| compound | system | functional | γ (relative to bulk and molecular H2) [J/m2] |
|---|---|---|---|
| (1 1 0)-oriented zinc-blende Si0.5Ge0.5 surface | film thickness: 3.9 Å, termination: H | PET-OMAD-S (machine-learned potential) | 0.216 |